Q: What does optB88-vdW//r2SCAN+rVV10 give for the reaction MoCl5 → MoCl5* (between the inhibitors) at a full inhibitor layer of acetylacetone (enol) (bound by Hacac → C5H7O2* + ½ H2; 2.5 per nm²) on clean Ru(0001) surface (A = 1.57 nm² per cell) (remark: not checked against measurements; the inhibitors move aside, over an unknown barrier; the top may be a constrained point on the way into the layer)?
A: The transition-state energy referenced to the reactants at infinite separation is -1.05 eV.

Q: What does r2SCAN-D4//ωB97X-D3(BJ) give for the gas-phase dissociative ionization e⁻ + Te(vinyl)2 → Te(vinyl) + C2H3⁺ + 2 e⁻ (remark: not checked against measurements)?
A: The thermodynamic energy threshold E_thr at 0 K is 11.18 eV.

Task: estimate the r2SCAN meta-GGA result for an O atom (bonded to 3 In and 1 Ga; 3.45 Å from the defect) at interstitial H (charge -1; as H on metal; nearest metals In at 1.8 Å, Zn at 2.0 Å, In at 2.8 Å, In at 2.9 Å and Ga at 2.9 Å) in amorphous In-Ga-Zn oxide (In:Ga:Zn = 2:1:1) (remark: such values missed their lab check; a learned potential made the glass; usually not the lowest form at this charge).
Answer: ¹⁷O quadrupole coupling constant (C_Q) 4.11 MHz and EFG asymmetry parameter η 0.46

Q: What does r2SCAN-D4/SMD//B3LYP-D4 give for Sc–O bond cleavage in Sc(OH)F(H2O)-OSc(OH)2(H2O) (a cluster model of Sc2O3) by H3PO4 in aqueous solution (explicit solvation by 3 further H2O, 1 mol dm⁻³ etchant, mechanism in which the metal first coordinates the new ligand) (remark: this method missed its lab check; the change with temperature is unreliable; rough, as its top isn't a saddle; the metal has fewer neighbors than in many solids, so may react far more easily than its film; the metal may hold too few waters; ωB97M-V's barriers on metals are below measured ones; forms with a further bridge, which can be much lower, were left out)?
A: The log10 k (Eyring, per bond, k in s⁻¹, 80 °C, 1 M etchant) is 9.1 and the log10 k (Eyring, per bond, k in s⁻¹, 160 °C, 1 M etchant) is 9.9.

Task: estimate the RPBE result for V_O near the a-SiO2/1L-MoS2 interface (2.5 Å into the amorphous SiO2 from interface 1, total charge 0, reaction: among the atoms of Si-Si + a free H atom, a step that breaks S-H and Si-Si and forms Si-O and Si-H) (remark: one path at one site in one model; the start was held apart, and is no minimum; may include a change elsewhere in the stack; not checked against measurements).
Answer: energy of the initial state relative to the neutral site alone and a free H atom -0.27 eV

Q: What does r2SCAN on r2SCAN+rVV10 geometries give for a C atom (bonded to H and 2 C, and to 2 Mo of the surface) of intact adsorbed MgCp2 on Mo(110), with half a layer of O in threefold hollows (2×1) (coverage 0.89 per nm²) (remark: partly dissociated, with a bond stretched by over 18%)?
A: The ground-state partial charge on C from Bader analysis is -0.33 e, the Bader charge of C with the core hole (hole charge included) is -1.25 e and the ΔN_Bader of the adsorbate (core-hole state minus ground state, overestimates charge transfer) is 0.63.

Task: estimate the r2SCAN-D4//ωB97X-D3(BJ) result for the gas-phase DI channel e⁻ + MoOS2 → 2e⁻ + MoS2⁺ + O (remark: not checked against measurements).
Answer: thermodynamic energy threshold E_thr at 0 K 14.15 eV

Q: What does rev-vdW-DF2//r2SCAN+rVV10 give for the reaction [C2H3O2]* + Hf(NO3)4 → NO3* + [C2H3O2]Hf(NO3)3* at a full inhibitor layer of acetic acid (bound by AcOH → C2H3O2* + ½ H2; 7.4 per nm²) on bare W(110) (1.48 nm² cell) (remark: not checked against measurements; from a constrained structure, not a true saddle; its electronic state is in doubt; the adsorbed precursor is ionized, so this holds only at about one per cell)?
A: The activation energy Ea referenced to the adsorbed state is 4.69 eV.

Q: What does r2SCAN on r2SCAN+rVV10 geometries give for a surface O atom (bonded to Si, and to Al of the adsorbate; 0.3 Å below the adsorbate-free surface's top heavy atom) beside the adsorbed product of the step O-H* + AlCl3 → O-AlCl2* + HCl on OH-terminated α-cristobalite SiO2(101) bearing 4.9 single Si–OH groups per square nanometer (coverage 0.61 × 10¹⁴ cm⁻²) (remark: the product may have lower forms)?
A: The ground-state partial charge on O from Bader analysis is -1.62 e and the Bader charge of O with the core hole (hole charge included) is -0.89 e.

Task: estimate the transition-state theory on r2SCAN+rVV10 result for the reaction O-[C4H12NSi]* + HfCp2Me2 → O-Hf(C5H5)2Me* + [C4H12NSi]Me (HfCp2Me2 = bis(cyclopentadienyl)dimethylhafnium) at a full inhibitor layer of bis(dimethylamino)dimethylsilane (bound by SiMe2(NMe2)2 + H* → SiC4H12N* + C2H7N; 1.7 per nm²) on a-HfO2 with a surface OH coverage of 6.7 per nm² (1.19 nm² periodic slab, gas held at 10 Pa) (remark: not checked against measurements; a higher saddle may lie on the way; from a constrained structure, not a true saddle; one patch of a glass that a learned potential made; with estimated vibrations).
Answer: log10 of the prefactor of the reaction from the adsorbed state in s⁻¹ at 250 °C 11.3 and common logarithm of the forward reaction rate coefficient (per second, from the adsorbed state) at 250 °C -21.0

Q: What does rev-vdW-DF2//r2SCAN+rVV10 give for the etch step (*Ge)2SiCl2 + HCl(g) → (*Ge)SiCl3 + *GeH (HCl breaking the Si-Ge back bond; once the site has reacted with 1 Cl2) on Cl-terminated Si0.5Ge0.5(100)-(2×1) with one Cl per dimer atom (site: Si, initial bonds: Cl 2.03 Å, Cl 2.09 Å, Ge 2.37 Å, Ge 2.43 Å, bond broken: 2.37 Å, cell area: 1.22 nm²) (remark: r2SCAN+rVV10 missed its lab check on barriers; a lower path may exist; includes the strain of a crowded layer; one random arrangement of the alloy; other bonds change too)?
A: The forward barrier from the adsorbed state is 1.49 eV, the ΔE‡ measured from the separated reactants is 1.31 eV, the reverse activation barrier is 1.35 eV and the largest energy rise from any state to a later one on the reaction profile (overall barrier) is 1.49 eV.

Q: What does rev-vdW-DF2//r2SCAN+rVV10 give for the reaction O-H* + MoOCl4 → O-MoCl4(OH)* on a-Ta2O5 with a surface OH coverage of 4.7 per nm² (A = 1.27 nm² per cell) (remark: r2SCAN+rVV10 missed its lab check on barriers; one patch of a glass that a learned potential made; the slab has a lower form)?
A: The transition-state energy referenced to the reactants at infinite separation is -0.72 eV.

Task: estimate the LDA + Kubo-Greenwood on PBEsol geometries result for randomly placed O atoms on N sites in TaN (Fm-3m) (5.8 per 100 lattice sites, or 12% of the N sites, atoms at rest, averaged over directions) (remark: not checked against measurements; over 15% unsure, as the sampled cells differ; may be somewhat high, as the method gives the perfect crystal a resistivity too; the perfect host distorts too; part may come from the host's own distortion; many defects may have changed form on relaxing; a cell changed shape, which a film might not allow; not fully relaxed).
Answer: residual resistivity ρ0 83.9 μΩ-cm and residual resistivity per unit defect concentration 15 μΩ cm per % of sites

Task: estimate the ωB97X-D3(BJ) result for the insertion reaction TaCl5 + SiCl2 → Ta(SiCl3)Cl4 in the gas phase.
Answer: d(Ta-Cl) for the reacting bond of reactant 1 2.27 Å, BO_Mayer(Ta–Cl) of the reacting bond in reactant 1 1.22 and Hirshfeld charge of Ta in the first reactant 0.61 e

Task: estimate the rev-vdW-DF2 result for CCCC on Al-terminated Al3Ti(110) (remark: this method missed its lab check).
Answer: formation energy relative to CH4(g) and H2(g) 6.86 eV

Q: What does ωB97M-V//ωB97X-D3(BJ) give for HCO⁺ → O⁺ + CH in the gas phase (remark: not checked against measurements; unsure, as CCSD(T) disagrees)?
A: The D(0 K) is 13.88 eV.

Q: What does rev-vdW-DF2 give for an adlayer of atomic F on Si-terminated Mo5Si3(110) (1.01 nm² cell) (remark: the surface itself rearranges; may be far too high, as forms that rebuild the surface were set aside)?
A: The φ (coverage 16.9 nm⁻²) is 6.76 eV and the mean atoms-in-molecules (Bader) net charge per adsorbate at 16.9 per square nanometre is -0.80 e.

Task: estimate the ωB97M(2)//PBE0-D3(BJ) result for the gas-phase reaction MgCp2(NHMe2) → MgCp2 + HNMe2 (remark: not checked against measurements).
Answer: bond dissociation enthalpy, ΔH_298 51.9 kJ/mol

Task: estimate the RPBE on r2SCAN geometries result for slip by 1/3[2-1-10] on (01-11) in AuSn (P63/mmc) (between atomic planes 1.30 Å apart) (remark: not checked against measurements).
Answer: unstable stacking fault energy γ_usf with in-plane relaxation also allowed 265 mJ/m²

Q: What does r2SCAN ΔSCF give for a Zn atom (neighbours O at 1.92, 1.99, 2.02 and 2.22 Å; nearest metal In at 2.95 Å) in low-density a-InGaZnO4 (ρ = 5.53 g/cm³) (defect-free quenched configuration #2) (remark: not checked against measurements; a learned potential made the glass)?
A: The core-electron binding energy shift ΔCEBE of Zn 2p from the Zn mean in the defect-free film is 0.00 eV.

Q: What does binary-encounter-Bethe (BEB) theory on Hartree-Fock orbitals with an ωB97M-V threshold give for gaseous Mo(PF3)2 (name: bis(trifluorophosphine)molybdenum) (remark: not checked against measurements; Hartree-Fock's electronic state may differ from DFT's; a ground state's spin is unsure)?
A: The electron-impact ionization rate constant (Maxwellian EEDF, Te = 2 eV) is 7e-16 m³/s, the electron-impact ionization rate constant (Maxwellian EEDF, Te = 3 eV) is 4.1e-15 m³/s, the electron-impact ionization rate constant (Maxwellian EEDF, Te = 5 eV) is 2.1e-14 m³/s and the electron-impact ionization rate constant (Maxwellian EEDF, Te = 10 eV) is 9.9e-14 m³/s.

Q: What does r2SCAN+rVV10 give for non-polar orthorhombic (Pbcn) HfO2 with Y on 6.25% of the cation sites, Ce on 3.12% of the cation sites and compensating vacancies on 1.56% of the O sites (stress-free, one quasi-random Hf29Y2CeO63 cell)?
A: The effective coordination number of yttrium is 6.0, the mean bond length of yttrium atoms is 2.270 Å, the effective coordination number of hafnium is 5.7, the mean bond length of hafnium atoms is 2.077 Å, the effective coordination number of cerium is 6.3 and the mean bond length of cerium atoms is 2.272 Å.

Task: estimate the r2SCAN+rVV10 result for the etch reaction Cu(s) + Hhfac(g) + PMe3(g) → Cu(hfac)(PMe3)(g) + 0.5 H2(g) of bulk copper (Fm-3m).
Answer: energy change of the overall reaction per etched atom -0.05 eV

Task: estimate the r2SCAN+rVV10 result for butyl(dimethylamino)dimethylsilane adsorbed on a-Al2O3 with a surface OH coverage of 7.2 per nm² (A = 2.22 nm² per cell) (remark: not checked against measurements; one patch of a glass that a learned potential made; the slab has a lower form).
Answer: adsorption energy for molecular (undissociated) adsorption, negative if favorable -1.42 eV